Simulation summary

| crystal | system | functional | remark | initial-state S 2p binding-energy shift (relative to the mean line inside the monolayer MoS2) [eV] |
|---|---|---|---|---|
| amorphous HfO2 on monolayer MoS2 | model's only S atom bonded to three Mo and one Hf in the monolayer MoS2 in a stack | PBEsol on HSE06+D3(BJ) geometries | atoms' shifts narrowly missed their lab check; one small model of the interface | 0.30 |